orthorhombic nickel orthovanadate (Ni₃V₂O₈) (space group Cmce) by MACE-MPA-0 (machine-learned potential) -> maximum zone-centre phonon frequency ω_max of the modelled cell 852.0 cm-1
wurtzite BeS (space group P63mc) by SevenNet-l3i5 (machine-learned potential) -> maximum zone-centre phonon frequency ω_max of the modelled cell 580.9 cm-1
Li4S3OH4 (space group Pm) by HSE06 -> maximum zone-centre phonon frequency ω_max of the modelled cell 3779 cm-1
orthorhombic In₆PSb₅ (space group C222) by r2SCAN -> maximum zone-centre phonon frequency ω_max of the modelled cell 285.2 cm-1
orthorhombic BiSc₄Ag₂AsSe₄ (space group C222) by r2SCAN -> maximum zone-centre phonon frequency ω_max of the modelled cell 276.8 cm-1, mixing energy relative to AgSc₂AsSe₂ and AgSc₂BiSe₂ in the I-4m2 structure 1.447 meV atom⁻¹
monoclinic AlGaBSb₃ (space group Cm) by PET-OMat-S (machine-learned potential) -> maximum zone-centre phonon frequency ω_max of the modelled cell 520.6 cm-1
tetragonal calcium tungstate (CaWO₄) (space group I4₁/a) by PBEsol -> maximum zone-centre phonon frequency ω_max of the modelled cell 906.0 cm-1
monoclinic strontium zirconate (SrZrO₃) (space group P2₁/m) by r²SCAN+D3(BJ)-ATM -> maximum zone-centre phonon frequency ω_max of the modelled cell 771.0 cm-1
CsPbCl3 (space group Cmcm) by PBEsol -> maximum zone-centre phonon frequency ω_max of the modelled cell 227.8 cm-1
monoclinic HgZnO₂ (space group C2/c) by AM05 -> maximum zone-centre phonon frequency ω_max of the modelled cell 583.0 cm-1
orthorhombic niobium pentoxide (Nb₂O₅) (space group Ama2) by SevenNet-0 (machine-learned potential) -> maximum zone-centre phonon frequency ω_max of the modelled cell 1000 cm-1
tetragonal GaHfCo₂ (space group P4/mmm) by MACE-MPA-0 (machine-learned potential) -> maximum zone-centre phonon frequency ω_max of the modelled cell 187.9 cm-1
monoclinic yttrium diselenide (YSe₂) (space group C2/m) by PET-OMAD-S+D3(BJ) (machine-learned potential) -> maximum zone-centre phonon frequency ω_max of the modelled cell 285.2 cm-1
CsPbBr2Cl (space group Cmc21) by HSE06 -> maximum zone-centre phonon frequency ω_max of the modelled cell 154.4 cm-1, mixing energy relative to CsPbBr₃ and CsPbCl₃ in the Cmcm structure 6.202 meV atom⁻¹
orthorhombic HgNa₂Br₂Cl₂ (space group Cmmm) by PET-OMAD-S+D3(BJ) (machine-learned potential) -> maximum zone-centre phonon frequency ω_max of the modelled cell 211.0 cm-1
tetragonal AuK₂Cl₄ (space group P4/mmm) by r2SCAN -> maximum zone-centre phonon frequency ω_max of the modelled cell 274.4 cm-1